Simulation summary

Within PBEsol + non-self-consistent spin-orbit coupling on rescaled r2SCAN geometries, an unsupported nanowire of diameter 0.96 nm with its axis along [111], made of RhAl (rhodium aluminide) (Pm-3m) (28 atoms/cell, cell formula Al14Rh14) is found to have a N(E_F) of 0.826 states/(eV atom).

An unsupported (100) film with a thickness of 0.63 nm, made of W (wolfram) (Im-3m) (thickness of 4 atomic planes) was studied in r2SCAN meta-GGA (remark: magnetic here, unlike the bulk, perhaps spuriously; functionals differ widely on its moments), where its N(E_F) equals 0.820 states/(eV atom).